crystal	system	method	remark	result
(110) surface of molybdenum with a 2×1 superstructure of oxygen in threefold hollows at half-monolayer coverage	surface Mo atom (bonded to O and 10 Mo, and to C of the adsorbate; 1.0 Å below the adsorbate-free surface's top heavy atom) beside intact adsorbed CO, areal coverage of 0.89 per square nanometer	r2SCAN ΔSCF on r2SCAN+rVV10 geometries	-	Mo 3d5/2 core-level binding energy relative to E_F (calibrated against one experimental peak) 228.04 eV; Mo 3d5/2 chemical shift referenced to the substrate's own Mo 3d5/2 line 0.15 eV; Mo 3d5/2 BE shift from the substrate line (initial-state part only) 0.22 eV; final-state (screening) contribution to the Mo 3d5/2 binding energy shift from the substrate line -0.07 eV
scission of the Si-N bond of Si(NH2)2F-NHSiH3 (a Si3N4 model cluster) by HF2⁻ in aqueous solution	4 extra explicit H2O, [etchant] = 1 M, associative pathway	ωB97M-V/C-PCM//B3LYP-D4	this method missed its lab check	free energy of the product complex with respect to the isolated reactants at 25 °C -51.5 kJ mol⁻¹